Calculated properties

According to PBEsol, a (001) slab of orthorhombic tantalum(V) nitride (film 10.2 angstroms in thickness) has a surface energy of 1.9 J/m².

At the PBEsol level, a (100) slab of lanthanum copper oxyselenide (LaCuOSe) in P4/nmm (film 8.0 angstroms in thickness) shows a surface energy of 0.8 J/m².

According to PBE, a (100) slab of TiVGe2 in Imm2 (film 4.8 angstroms in thickness) (remark: doubtful: it includes the strain energy of another functional's geometry) has a surface energy of 1.5 J/m².

At the bond-order (force field) level, a (10-10) slab of wurtzite gallium(III) arsenide in P63mc (film 13.8 angstroms in thickness) shows a surface energy of 0.9 J/m². As measured, GaAs (zinc-blende, F-43m) has a surface energy of 0.86 J/m² ((110) face).

According to PBEsol, a (100) slab of La2Ni2In in P4/mbm (film 15.0 angstroms in thickness) has a surface energy of 1.2 J/m².

At the LDA level, the (110) surface of ZrTiSi4 in F222 (8.5 Å film) (remark: doubtful: it includes the strain energy of another functional's geometry) shows a surface energy of 2.3 J/m².

At the r2SCAN level, a (110) slab of ZrTaC2 in P4/mmm (film 6.8 angstroms in thickness) (remark: doubtful: it includes the strain energy of another functional's geometry) shows a surface energy of 1.5 J/m².

At the PET-OMat-S (machine-learned potential) level, a (010) slab of Fe3CoPdNi in Amm2 (film 7.3 angstroms in thickness) shows a surface energy of 2.2 J/m².